Computed values

crystal & symmetry & system & measured & theory & remark & result \\
\hline
ordered In₀.₈₇₅Ga₀.₁₂₅P₀.₂₅As₀.₇₅ & Pmm2 & +2% biaxial strain parallel to (001) & - & HSE & - & calculated smallest direct gap 0.446 eV \\
ordered Cs₀.₅Rb₀.₅O₄Br₀.₅Cl₀.₅ & R3m & - & - & evGW0@r2SCAN & - & calculated smallest direct gap 8.695 eV; median energy of the optical transitions 17.58 eV \\
AgZnSbO4 & I-4 & on the lattice of AgZnAsO4 & - & HSE & - & calculated smallest direct gap 2.129 eV \\
CsHgN3O6 & R3 & - & - & WC & - & calculated smallest direct gap 2.176 eV \\
rock-salt TlCl & Fm-3m & -2% biaxial strain in the (110) plane & unstrained TlCl (Pm-3m): smallest direct gap = 3.42 eV & GGA-PBEsol & - & calculated smallest direct gap 1.980 eV \\
lanthanum yttrium oxide & R-3 & pressurized to 3 GPa & - & DD-r2SCANH & - & calculated smallest direct gap 6.835 eV \\
ordered Mg₀.₂₅Zn₀.₅Hg₀.₂₅Se & I-4 & - & - & HSE & - & calculated smallest direct gap 1.874 eV \\
Se₇O₆F₃₀ & R-3 & - & - & DD-r2SCANH & - & calculated smallest direct gap 6.685 eV \\
antimony sulfide & R-3c & - & Sb2S3 (Pnma): smallest direct gap = 1.72 eV (single crystal, optical absorption) & r2SCAN-L & - & calculated smallest direct gap 1.234 eV \\
ordered CuZn₀.₅Cd₀.₅GaS₃ & P1 & - & - & r2SCAN+D3(BJ) & - & calculated smallest direct gap 0.883 eV \\
Ba₅P₄ & Cmce & - & - & HSE & - & calculated smallest direct gap 1.813 eV \\
ScYSe₃ & P2₁/m & keeping the ScBiSe₃ lattice & - & HSE & - & calculated smallest direct gap 2.118 eV \\
Li₂HPS₄ & P1 & -3% strain applied along the [100] axis & - & GGA-PBEsol & - & calculated smallest direct gap 2.690 eV \\
TiSHCl & R3m & -1.6% biaxial strain in the (0001) plane & - & HSE06+D3 & - & calculated smallest direct gap 2.473 eV; hole mass (harmonic mean over directions) 0.873 m_e; energy relative to the unstrained cell 6.731 meV/atom; mean in-plane stress, positive in tension -4.268 GPa \\
Si5Ge4Sn & Imm2 & at 6 GPa & - & SCAN & doubtful: the gap is so narrow that the bands may be crossed or inverted & calculated smallest direct gap 0.115 eV \\
Al7PBi2Sb4 & R3m & - & - & r2SCANh & - & calculated smallest direct gap 0.585 eV \\
tin(IV) sulfide & R-3m & biaxially strained by +1.5% in the (10-10) plane, cell otherwise fixed & unstrained SnS2 (CdI2 type (C6), P-3m1): smallest direct gap = 2.88 eV (direct transition, optical absorption) & HSE06+D3(BJ) & - & calculated smallest direct gap 2.528 eV \\
Sr2Sc2O5 & P4/mmm & -0.75% biaxial strain in the (100) plane & - & v2-sregTM & - & calculated smallest direct gap 1.960 eV \\
PbSnCd2Se4 & R3m & - & - & SG4 & doubtful: the gap is so narrow that the bands may be crossed or inverted & calculated smallest direct gap 0.305 eV \\
C₇H₆ClNO₄S & P-1 & -1.5% strain applied along the [001] axis & - & r2SCAN+D3(BJ) & - & calculated smallest direct gap 2.980 eV \\
HgAlGaSe₂Te₂ & C2 & - & - & evGW0@r2SCAN & - & calculated smallest direct gap 2.144 eV \\
HfGeSi₂O₈ & Pm & - & - & evGW0@PBEsol & - & calculated smallest direct gap 4.416 eV \\
KLaSn2O6 & P4/mmm & - & - & HSEsol & - & calculated smallest direct gap 3.618 eV \\
TlNaBi₂Ti₄O₁₂ & Amm2 & - & - & HSE & - & calculated smallest direct gap 3.180 eV \\
SrLaInO₄ & I4mm & - & - & DSH & - & calculated smallest direct gap 6.363 eV \\
BeCaO2 & I-42d & +1.5% biaxial strain in the (001) plane, other dimensions held & - & HSE & - & calculated smallest direct gap 6.404 eV; median energy of the optical transitions 11.69 eV; energy relative to the unstrained cell 5.163 meV/atom; mean in-plane stress, positive in tension 5.723 GPa \\
C₂I₄O₂Pt₂ & C2/c & pressurized to 4 GPa & - & r2SCAN+rVV10 & - & calculated smallest direct gap 1.621 eV \\
polar orthorhombic hafnia & Pca2₁ & - & HfO2 (phase not stated): smallest direct gap = 5.9 eV & HISS+SOC & - & calculated smallest direct gap 7.256 eV \\
CaY₂O₄ & Fd-3m & - & - & PBEsol+SOC & - & calculated smallest direct gap 4.268 eV \\
B₄NP₂As & Pmm2 & - & - & r2SCAN0 & - & calculated smallest direct gap 1.893 eV \\
Ag₃TlTiS₄ & P-43m & - & - & BEEF-vdW & - & calculated smallest direct gap 1.891 eV \\
C₂₃H₆F₁₀O₂S₂ & P-1 & pressurized to 2 GPa & - & HISS & - & calculated smallest direct gap 1.824 eV \\